Calculated properties

PbSe (lead selenide) (space group P63/mmc), (11-20) facet, t_film = 8.4 Å by SCAN (remark: doubtful: it includes the strain energy of another functional's geometry) → E_surf 0.3 J/m²
LaCuNiGe2 (space group I-4m2), (100) facet, t_film = 8.3 Å by DFT-r2SCAN → E_surf 1.4 J/m²
IrB (iridium monoboride) (space group Pnma), (100) facet, t_film = 11.5 Å by DFT-r2SCAN (remark: doubtful: it includes the strain energy of another functional's geometry) → E_surf 1.0 J/m²
SrIrCuZn (space group R3m), (11-20) facet, t_film = 4.3 Å by DFT-r2SCAN → E_surf 1.1 J/m²
CaLaZn (space group I4mm), (110) surface, 7.6 Å film by DFT-HSE06 (remark: doubtful: it includes the strain energy of another functional's geometry) → E_surf 0.7 J/m²
Y2Ni2Te (space group P-6m2), (11-20) facet, t_film = 4.0 Å by DFT-HSE06 (remark: doubtful: it includes the strain energy of another functional's geometry) → E_surf 1.1 J/m²
MgBeSe2 (space group I-42d), (110) facet, t_film = 10.0 Å by DFT-r2SCAN → E_surf 0.5 J/m²
CsAuSe2S (space group C2/c), (001) surface, 10.6 Å film by PET-OMat-S (machine-learned potential) → E_surf 0.0 J/m²
GdPdIn (space group P-62m), (10-10) facet, t_film = 13.1 Å by DFT-r2SCAN → E_surf 1.3 J/m²
NiAuSn4 (space group P4/mmm), (101) facet, t_film = 3.7 Å by DFT-PBEsol → E_surf 0.6 J/m²
AlNbC2 (space group R-3m), (11-20) facet, t_film = 4.7 Å by PET-OMat-S (machine-learned potential) → E_surf 2.6 J/m²
K2NaNbO4 (space group I-4), (100) surface, 5.7 Å film by DFT-PBEsol → E_surf 0.2 J/m²